First-principles data

Within hybrid DFT (HSE06), an As dangling bond (backed by one Al, one Ga and one In) with added H near the interface of Al2O3 on As-terminated In0.5Ga0.5As(001) (1.1 Å into the In0.5Ga0.5As from interface 1, the upper As-terminated (001) face of In0.5Ga0.5As against Al2O3) (remark: one site in one model; shallow levels aren't counted; a lower structure may be missing) is found to have a stable charge across the gap of In0.5Ga0.5As of 0.00 e.